With DFT (r2SCAN), we obtain for AlLiS$_{4}$Si (space group I$\bar{4}$, No. 82) a calculated E$_{gap}$ of 3.88 eV.
With DFT (r2SCAN), we obtain for C$_{9}$MoNb$_{8}$ (space group P$\bar{3}$1m, No. 162) a mass density of 7.84 g/cm3, a decomposition energy ΔE$_{d}$ (compound minus competing phases) of 41 meV/atom, an E$_{coh}$ of 7.53 eV per atom and a density of states at the Fermi level of 0.39 per eV per atom.
With r2SCAN+rVV10, we obtain for GaIn (space group P4/mmm, No. 123) a mean atomic volume of 21.7 Å³/atom.
Calculations on Co$_{3}$Mn$_{5}$O$_{16}$ (space group Cm, No. 8) with r2SCAN+U yield a mean free path at which the normalized cumulative κ$_{ph}$ reaches 0.5 at 300 K in r²SCAN+U BTE calculations of 178.9 nm and a four-phonon scattering fraction for heat-carrying modes at 300 K from the Boltzmann transport equation with r2SCAN+U of 1.6 %.